DFT results

[BEEF-vdW on rev-vdW-DF2 geometries] adsorbate-free NiAl(110), ordered monolayer of the sulfonic acid C4H10O3S (R-SO3H → RSO3* + ½ H2, R = butyl), 4.33 molecules per nm², 1 per cell (remark: this kind of calculation missed its lab check; such changes were mostly too negative): work function change upon coating = -1.31 eV
[rev-vdW-DF2 on r2SCAN+rVV10 geometries] MgAl2O4 (amorphous), one Kr atom (remark: not checked against measurements; a learned potential made the glass; in some cells a lower path may be missing, or the top is approximate, as no saddle converged): median permeation activation energy EP (5 cells, maximum along the most favorable pathway through the glass, measured from the free gas) = 5.78 eV, median diffusion barrier over 5 cells (highest point on the lowest-barrier path through the glass, relative to the lowest-energy site) = 4.08 eV
[BEEF-vdW on rev-vdW-DF2 geometries] bare WC(0001), ending in W, ordered monolayer of the phosphonic acid C12H27O3P (R-PO(OH)2 → RPO3H* + ½ H2, R = dodecyl), 4.55 molecules per nm², 1 per cell (remark: not checked against measurements): reaction energy per molecule relative to the uncoated surface and gas-phase molecules (negative = favorable) = -3.09 eV, work function of the surface without the monolayer = 5.09 eV
[r2SCAN] P diffusion along the (11-24)[1-100] symmetric tilt grain boundary in hcp Ru (remark: this method missed its lab check): activation energy for diffusion along [1-100] (including any defect formation energy) = 2.51 eV, activation energy for diffusion along [22-4-3] (including any defect formation energy) = 2.26 eV, minimum activation energy over directions, referenced to bulk diffusion = -1.36 eV, lowest grain-boundary diffusion activation energy relative to bulk, including the segregation energy = -3.57 eV
[r2SCAN] amorphous InGaZnO_x (In/Ga/Zn molar ratio 2/3/1), O atom (bonded to 1 In and 2 Ga; 2.72 Å from the defect) at an O vacancy (charge +2; the missing O was bonded to 2 Ga and 1 Zn; nearest metals Ga at 1.7 Å, Ga at 2.3 Å, Zn at 2.5 Å, Ga at 3.4 Å and Zn at 3.7 Å) (remark: not checked against measurements; a learned potential made the glass; includes a lasting rearrangement of the glass; without the cell's charged background, about 0.2 eV higher per unit of positive charge; with the core hole its sign may differ): O 1s binding energy shift in the initial-state approximation, relative to the O mean in the pristine film = 0.31 eV, O 1s binding energy shift in the initial-state approximation, relative to the same atom without the defect = -0.21 eV
[HISS] interstitial K near the interface of HfO2/SiO2 on Si(001) (model 2), 3.2 Å into the amorphous SiO2 from interface 4, the lower (001) face of Si against SiO2, bonded to 5 O at charge +1 (remark: one site in one model; shallow levels aren't counted): Fermi-level-independent charge state within the band gap of Si = 1 e
[r2SCAN+rVV10] clean CoSi2(111) (Si-Co-Si trilayer at the surface) after uptake of 3.6 Br/nm², 1.10 nm² cell: mean net atomic charge (Bader) before modification, surface Co that gains 1 added Br neighbors = -1.02 e, ⟨q_Bader⟩ after modification, surface Co coordinated by 1 added Br = -0.82 e, mean interatomic distance, prior to modification, along the Co–Si back bonds that stay intact, for surface Co binding 1 added Br = 2.287 Å, dbb(Co–Si), mean over intact back bonds, after modification, surface Co bonded to 1 added Br = 2.317 Å
[r2SCAN on HSE06 geometries] rutile TiO2 (P42/mnm), Al on Ti's site next to Mg on Ti's site, charge 0, spin 1/2, about C1 symmetry, nucleus: O with 3 Ti at 1.92 to 2.03 Å, 2.98 Å from the atom with the most spin (remark: a lower, rearranged state exists; in a test radical the isotropic part was over 25% off the all-electron value): ¹⁷O Fermi contact term = -6.92 MHz, anisotropic ¹⁷O hyperfine coupling constant b (A∥ = a + 2b) = -7.33 MHz
[transition-state theory on PBEsol with r2SCAN+rVV10's prefactor] one Ru adatom on the Au(111) surface biaxially compressed by 1.5% (remark: not checked against measurements): k_hop per path along the easiest direction (T = 25 °C) = 8.4e+10 s⁻¹
[r2SCAN+rVV10] NH2-functionalized (101) face of α-cristobalite SiO2 (4.9 groups/nm²), band of the Si-N stretch of NH2 bonded to Si (mixed with the motion of the slab's own bonds; 7 modes per cell) at the reacting site before the step N-H* + HfCl4 → N-HfCl3* + HCl, 1.6 nm² cell (remark: such values missed their lab check in r2SCAN+rVV10; one of several forms of this termination): intensity-weighted harmonic frequency ΣI_iω_i/ΣI_i = 900 cm^-1, harmonic frequency of the deuterated isotopologue (D replacing H) = 857 cm^-1
[r2SCAN on PBEsol geometries] cubic tantalum metal (Ta) (No. 229), Ga on Ta's site at the ⟨100⟩ edge dislocation, Burgers vector ⟨100⟩, line along ⟨011⟩, glide plane (011), one defect per 9.3 Å of line (remark: this method missed its lab check): binding energy to the dislocation (positive = attractive) = 1.58 eV
[ωB97M-V/SMD//B3LYP-D4 with 12 explicit outer waters] the aqueous equilibrium [TeO(OH)2(H2O)2] + C2H5NO2 ⇌ [TeO(C2H5NO2)(OH)2(H2O)] + H2O, ligand, in any protonation state: glycinate (remark: not checked against measurements, and ωB97M-V/SMD's mean absolute error on binding constants is 2.5 log units): log_10 K (25 °C) = -1.8, standard free energy of reaction (ΔG°_r, 25 °C) = 10.3 kJ mol⁻¹
[r2SCAN on HSE06 geometries] cubic carbon (C) (No. 227), Sn on a lattice site next to Be on a lattice site, charge +1, spin 1/2, about Cs symmetry, nucleus: Sn with 6 C at 1.97 to 2.28 Å and 1 Be at 2.08 Å, part of the defect, 2.0 Å from the atom with the most spin (remark: the isotropic part lacks core polarization): isotropic component of the tin-119 hyperfine tensor = 667 MHz, anisotropic part (A∥ − a)/2 of the ¹¹⁹Sn hyperfine interaction = -66.1 MHz
[HISS] C_N defect near the Al2O3-on-GaN(0001) interface, 1.5 Å into the GaN from interface 1, the Ga face, (0001), of GaN against Al2O3 (remark: one site in one model; one charge is only metastable; includes a wider rearrangement of the stack; its depth differs with its charge; the same calculation in HSE06 missed its lab check): E(+5/+4) − EV, with EV of GaN = -0.18 eV
[HSE06 ΔSCF] Al2O3 on 4H-SiC(0001), O atom (bonded to 3 Al at 1.76 to 1.89 Å; 3.9 Å from the defect's centre; 4.3 Å into the amorphous Al2O3 from the interface at the C face (000-1) of 4H-SiC) at an O vacancy (charge 0; 2.1 Å into the amorphous Al2O3 from the interface at the C face (000-1) of 4H-SiC) in a stack (remark: atoms' shifts narrowly missed their lab check; one small model of the interface): O 1s XPS peak shift toward higher binding energy from the average position inside the amorphous Al2O3 before the defect is introduced = -0.71 eV
[rev-vdW-DF2//r2SCAN+rVV10] adsorbate-free wurtzite-type ZnO(10-10), etch step SOCl2(g) → Cl (on 2 Zn) + SOCl (on 1 O and 1 Zn), with the surface's Zn-O formed, and Zn-O parted (SOCl2 breaking its S-Cl bond), 1.34 nm² cell (remark: not checked against measurements): pre-reaction adsorption energy (negative = favorable) = -0.65 eV